Calculated properties

Ni1 Ru1 Sc2 (P4/mmm, #123) | r²SCAN+rVV10 | average volume per atom 16 Å3/atom